GGA-PBEsol run on ZrGe3Si2N8 (space group C2), +3% biaxial strain in the (001) plane (remark: doubtful) finished: orientationally averaged effective hole mass (harmonic average) = 1.836 m0, strain energy per atom = 20.90 meV/atom
GGA-PBEsol run on As2 Ga6 P3 Sb1 (space group P1) (remark: doubtful: it relaxed to a cell whose proportions differ from the given one's by over 8%) finished: orientationally averaged effective hole mass (harmonic average) = 0.134 m0
vdW-DF-cx run on Ag3 Cu5 O4 (space group Cm), biaxially strained by +1.5% in the (001) plane (remark: doubtful: the gap is so narrow that the bands may be inverted) finished: orientationally averaged effective hole mass (harmonic average) = 1.136 m0
revPBE run on lanarkite-type Pb₂MoO₅ finished: orientationally averaged effective hole mass (harmonic average) = 2.149 m0